At the vdW-DF2 level, a (11-20) slab of In3AlN3P (P3m1) (3.5 Å film) (remark: doubtful: it includes the strain energy of another functional's geometry) shows a surface energy per unit area of 0.53 J/m².
At the PBEsol level, a neutral V_Ni center (next to 2 Au, 3 Bi, 3 In and 6 Ni) in Ni3AuInBi (P3m1) (36-atom cell) shows a density of states N(E) averaged over approximately EF ± 0.4 eV of 0.585 states/eV per atom.
According to HSE06, a (010) slab of Pd5Au (C2/m) (16.6 Å film) has a computed band gap of 0.00 eV.
At the rev-vdW-DF2 level, a Pb_Te center (next to 3 As) in Ge2As2Te5 (P-3m1) (5% Pb) shows a computed energy separation between the highest filled and lowest empty states of 0.000 eV.
According to HSE06, a Ti_Y center in YCu2BiO2Se2 (P4mm) (1 in 4) has a computed maximum gap around the Fermi energy of 1.302 eV, a computed energy separation between the highest filled and lowest empty states of 1.302 eV, a total spin magnetic moment of the cell of 1 Bohr magnetons and a largest single-site spin moment (m_max) of 0.839 Bohr magnetons.
According to MS-PBEl, a neutral Y_In center in YPdAuIn (F-43m) (32-atom cell, from the pure elements) (remark: doubtful: it includes the strain energy of another functional's geometry) has a formation energy E_f of -0.32 eV.
According to r2SCAN, Ag2HgSnS3Se (Cm) has a unit-cell edge length a of 8.291 angstrom, a unit cell dimension b of 8.167 angstrom and a lattice parameter c of 7.297 angstrom.
At the r2SCAN level, Ag2CuSn (Pmmn) shows a unit-cell edge length a of 4.659 angstrom, a unit cell dimension b of 5.727 angstrom, a lattice parameter c of 5.192 angstrom, a mass per unit volume of 9.543 g/cm³, a mean distance to the closest neighbouring atom of 2.859 angstrom and a shortest nearest-neighbor distance of 2.851 angstrom.
At the LDA level, a (110) slab of ZrCoNiSn (F-43m) (4.4 Å film) (remark: doubtful: it includes the strain energy of another functional's geometry) shows a surface energy per unit area of 1.74 J/m².
At the r2SCAN level, a neutral Al-on-Ru antisite (next to 8 Al, 1 Ni and 5 Ru) in Ru2NiAl2 (I4mm) (25-atom cell) shows a density of states N(E) averaged over approximately EF ± 0.4 eV of 0.851 states/eV per atom.
According to r2SCAN, Co2Pt4CuAl (Cm) has a density of states N(E) averaged over approximately EF ± 0.2 eV of 0.657 states/eV per atom, a spin polarization ratio near the Fermi energy of -32.90 % and a largest single-site spin moment (m_max) of 2.079 Bohr magnetons.
At the MACE-MPA-0 (machine-learned potential) level, FeIrB (Fdd2) shows a bulk modulus B of 203 GPa.
At the LDA level, a neutral Ag_La center in LaAg2O4 (C2/c) (28-atom cell) shows a density of states N(E) averaged over approximately EF ± 0.4 eV of 0.400 states/eV per atom.
At the PBEsol level, PtAu3B4 (C222) shows a density of states N(E) averaged over approximately EF ± 0.4 eV of 0.268 states/eV per atom.
At the PBEsol level, RbNaMgO2 (C2/c) shows a formation energy from the elements of -1.77 eV/atom.
At the PET-OMat-S (machine-learned potential) level, the (110) surface of Zr4VN4 (I4/m) (9.8 Å film) shows a surface energy per unit area of 2.24 J/m².